Computed values

wurtzite ZnS (P63mc), +3% biaxial strain in the (0001) plane / DFT-LDA / strain-induced change in total energy 16.37 meV per atom / half-trace of the in-plane stress tensor (compression negative) 4.676 GPa
BN (Fmm2), +0.5% biaxial strain in the (010) plane / DFT-LDA / strain-induced change in total energy 1.526 meV per atom / half-trace of the in-plane stress tensor (compression negative) 5.495 GPa
zinc-blende ZnSe (F-43m), +2% biaxial strain in the (111) plane, other dimensions held / LAK / strain-induced change in total energy 10.34 meV per atom / half-trace of the in-plane stress tensor (compression negative) 3.014 GPa
Pd (Fm-3m), +1.5% biaxial strain in the (001) plane / GFN1-xTB (tight binding) / strain-induced change in total energy -0.585 meV per atom / half-trace of the in-plane stress tensor (compression negative) -0.061 GPa
ScAlN2 (P3m1), +2.4% biaxial strain in the (0001) plane, other dimensions held / PW91 / strain-induced change in total energy 16.14 meV per atom / half-trace of the in-plane stress tensor (compression negative) 8.110 GPa
rock-salt SrS (Fm-3m), +1.5% biaxial strain in the (001) plane / SevenNet-0 (machine-learned potential) / strain-induced change in total energy 4.122 meV per atom / half-trace of the in-plane stress tensor (compression negative) 1.516 GPa
InAl2PAs2 (P3m1), -2.25% uniaxial strain along [1-100] / PET-OMat-S (machine-learned potential) / strain-induced change in total energy 3.479 meV per atom / tension-positive uniaxial stress -2.030 GPa
wurtzite AlN (P63mc), -2.25% uniaxial strain along [11-20], other dimensions held / rSCAN / strain-induced change in total energy 7.238 meV per atom / tension-positive uniaxial stress -9.862 GPa
3C-SiC (F-43m), -2.4% biaxial strain in the (001) plane / GFN1-xTB (tight binding) / strain-induced change in total energy 14.65 meV per atom / half-trace of the in-plane stress tensor (compression negative) -8.827 GPa
GaSb-I, +3% uniaxial strain along [001], other dimensions held / SevenNet-l3i5+D3(BJ) (machine-learned potential) / strain-induced change in total energy 4.287 meV per atom / tension-positive uniaxial stress 1.598 GPa
white tin (Sn), +1% biaxial strain in the (001) plane / PET-MAD-S 1.6 (machine-learned potential) / strain-induced change in total energy 1.687 meV per atom / half-trace of the in-plane stress tensor (compression negative) 0.960 GPa
rock-salt PbSe, +4.5% uniaxial strain along [001], other dimensions held / GGA-PBEsol / strain-induced change in total energy 20.24 meV per atom / tension-positive uniaxial stress 4.672 GPa